Calculated properties

Compound  Space group  Case  Functional  Seebeck coefficient without doping at 300 K [μV/K]
Zn2AuInO4  R3m  temperature: 300  a constant relaxation time in r2SCAN with spin-orbit coupling  14